First-principles data

Compound & Space group & Case & Functional & Remark & Specific surface energy [J/m^2] \\
\hline
(010)-oriented Ge$_6$Mo$_2$W surface & Immm & 16.4 Å thin film & LDA & doubtful: it includes the strain energy of another functional's geometry & 1.85 \\
(11$\bar{2}$0)-oriented C$_2$Nb$_4$SnZn surface & P$\bar{6}$m2 & 7.9 Å thin film & PBEsol & - & 2.41 \\